Calculated properties

Compound, Space group, System, Theory, Remark, Result
"thermal ALD of NiAl on Al/Ni-terminated NiAl(110) from Ni(EtCp)2, then Al(CH3)3", -, "doses: 10 Pa for 2 s then 100 Pa for 10 s, with 5 s purges", a mean-field microkinetic model on RPBE//rev-vdW-DF2 (worse than guessing on published processes), "this model missed its lab check; growth from the precursor alone may be false; the model has no sink for the precursor's carbon, so any that stays limits growth; the cycles deposit an excess of the co-reactant's metal, with solid C favoured; the co-reactant alone keeps depositing its own metal", "net GPC (Al, 400 °C) 1.2 atoms/nm²; net GPC (Ni, 400 °C) 0.00 atoms/nm²"
Si/Ti-terminated Ti₅Si₃(0001) with an adlayer of F atoms, -, 1.44 nm² cell, rev-vdW-DF2, not checked against measurements; the surface itself rearranges, "mean reaction energy per adsorbate for forming the adlayer from F₂(g), at 14.6 nm⁻² -3.97 eV"
the gas-phase reaction AlCl2(NSi2H6) → AlCl2 + NSi2H6, -, NSi2H6: disilylamido, a collision-limit estimate on CCSD(T)//PBE0-D3(BJ), not checked against measurements, "maximum possible log10 k∞ at 200 °C, k∞ in s⁻¹ -32.7; maximum possible log10 k∞ at 300 °C, k∞ in s⁻¹ -23.6; maximum possible log10 k∞ at 400 °C, k∞ in s⁻¹ -17.2"
gas-phase reaction AlH(CH3)2 → Al(CH2)(CH3) + H2, -, -, ωB97M(2)//PBE0-D3(BJ), the same calculation in ωB97M-V missed its lab check on main-group barriers, activation enthalpy of an individual reaction step at 298 K 295.9 kJ mol⁻¹
amorphous InGaZnO4 of low density (5.24 g/cm³), -, "O atom (bonded to 2 In and 2 Zn; 3.68 Å from the defect) at an O vacancy (charge 0; the missing O was bonded to 1 In, 1 Ga and 1 Zn; nearest metals In at 1.4 Å, Ga at 1.4 Å, Zn at 2.6 Å, Zn at 3.4 Å and Zn at 3.5 Å)", r2SCAN, such values missed their lab check; a learned potential made the glass, nuclear quadrupole coupling constant C_Q of ¹⁷O 1.94 MHz; quadrupolar asymmetry 0.44
α-Al₂O₃, -, "interstitial Ir atom, net spin 0 μB at charge +1 and 1 μB at charge 0", HISS, one charge is never the lowest (negative U); such values missed their lab check, "full width at half maximum of the emission band at 0 K for electron capture at charge +1 0.69 eV; PL FWHM (0 K, hole capture, initial charge 0) 0.67 eV"
surface reaction SiBr₄(ads) → SiBr₃(ads) + Br(ads) on C49-TiSi₂(021) with Si termination (lattice parameters a < c < b), -, -, RPBE//rev-vdW-DF2, "the reactant is unbound in this method, so this means little", reaction barrier measured from the adsorbed reactant 0.52 eV
Ir(111) with a quarter monolayer of O adsorbed at fcc hollows in a (2×2) pattern, -, "Al atom (bonded to 3 C, and to O of the surface) of intact adsorbed AlEt3, coverage 0.98 per nm²", RPBE ΔSCF on r2SCAN+rVV10 geometries, "not checked against measurements; at best metastable, as a reacted form is lower", "core-level Al 2p3/2 binding-energy shift (relative to Al bonded to 3 C in gaseous AlEt3, after adding the adsorbate-free surface's work function) -1.75 eV"
overlayer of CH on Si-terminated CoSi₂(111), -, 1.12 nm² cell, RPBE//rev-vdW-DF2, not checked against measurements; the surface itself rearranges, "integral formation energy per adsorbate at 8.1 nm⁻², CH₄(g)/H₂(g) references 1.93 eV; integral formation energy per adsorbate at 9.9 nm⁻², CH₄(g)/H₂(g) references 1.96 eV; integral formation energy per adsorbate at 10.8 nm⁻², CH₄(g)/H₂(g) references 1.99 eV"
AlSb, F-43m, "Sn on Sb's site, with the pure elements as reservoirs", r2SCAN+rVV10 with HSE06 band edges, not checked against measurements, formation energy for E_F in the middle of the band gap 0.99 eV; most stable charge state with the Fermi level at midgap -1 e
"otherwise H-covered Ge(001)-2×1, strained by +1.5% in its plane", -, "reaction Cl* + H* → HCl(g) (recombinative desorption) with one atom from each of two neighbouring top atoms that aren't dimerised (GeH-Cl and GeH-H), 2.64 nm² cell", transition-state theory on r2SCAN+rVV10, this method missed its lab check on barriers; a lower path may exist, "log₁₀ of the first-order rate constant for barrier crossing at 300 °C, in s⁻¹ -3.2; log₁₀ of the first-order rate constant for barrier crossing at 400 °C, in s⁻¹ -0.8; log₁₀ of the first-order rate constant for barrier crossing at 500 °C, in s⁻¹ 1.0"
amorphous Al2SiO5, -, "one H2O molecule, at one cell's bottleneck, in a ring of 3 Al, 4 Si and 7 O atoms, centred 1.45 Å from the nearest atom of the undisturbed glass, closest contact H to O 1.71 Å", transition-state theory on r2SCAN+rVV10, "not checked against measurements; a learned potential made the glass; for the intact gas, which may also react with the glass; uncertain by an order of magnitude or more; a real film may be far more permeable", base-10 logarithm of the gas permeability of that cell in mol/(m·s·Pa) at 200 °C in the dilute limit -28.4; base-10 logarithm of the gas permeability of that cell in mol/(m·s·Pa) at 400 °C in the dilute limit -24.8; base-10 logarithm of the gas permeability of that cell in mol/(m·s·Pa) at 900 °C in the dilute limit -21.0
monoclinic (P21/c) Hf0.5Zr0.5O2 with Sr on 6.25% of the cation sites and compensating vacancies on 3.12% of the O sites, -, "stress-free, one quasi-random Hf15Zr15Sr2O62 cell", r2SCAN+rVV10, not checked against measurements, "energy difference from the polar Pca2_1 phase, E − E(Pca2_1) -14.5 meV per formula unit"
adsorbed Mo monomer on a pseudomorphic Co double layer on Cu(111), -, -, PBEsol, the same calculation in r2SCAN+rVV10 missed its lab check on metal adatoms; the added element's arrangement is assumed, E_b of the adatom relative to the free atom (negative = bound) -5.034 eV
wurtzite Al0.75Sc0.25N with Ga on 50% of the cation sites, -, "stress-free, one quasi-random Ga24Sc12Al12N48 cell, single domain", LDA, not checked against measurements, stiffness tensor element c11 310 GPa; stiffness tensor element c12 149 GPa; stiffness tensor element c13 128 GPa; stiffness tensor element c33 264 GPa; stiffness tensor element c44 85 GPa
amorphous SiO2 with 4.1 OH per nm², -, "reaction OH* + Hthd → thd* + H2O (Hthd = 2,2,6,6-tetramethyl-3,5-heptanedione (enol)), 1.45 nm² cell, gas at 10 Pa", transition-state theory on HSE06-D3(BJ)//r2SCAN+rVV10, r2SCAN+rVV10 missed its lab check on sticking probabilities; one patch of a glass that a learned potential made; the slab has a lower form, "Arrhenius activation energy of the reaction from the adsorbed state at 250 °C 1.29 eV; common logarithm of the forward reaction rate coefficient (per second, from the adsorbed state) at 250 °C -0.5; decadic logarithm of the reverse reaction rate constant, k in s⁻¹, at 250 °C 6.0; lg of the reactive collision probability at the surface at 250 °C -7.2"